At the r²SCAN+rVV10 level, a short-circuited Pt(111)/wurtzite Al0.67Sc0.33N(0001)/Pt(111) capacitor (8 cation planes thick, ordered alloy with zigzag chains of the rarer cation, fcc Pt strained to fit the film, abrupt single-domain model, polarized from bottom to top, with one added N atom in the layer of cation plane 5 from the bottom, one per 55 Å², neutral cell) (remark: not checked against measurements) shows an uncorrected E_form of the added N (reference N2, 0 K) of 3.17 eV, a number of electrons accepted from the defect by the atoms of the bottom electrode itself, from Bader charge analysis of -0.06, an electrons transferred from defect to top-electrode atoms (Bader) of -0.11 and a Bader charge of the added N of -1.32 e.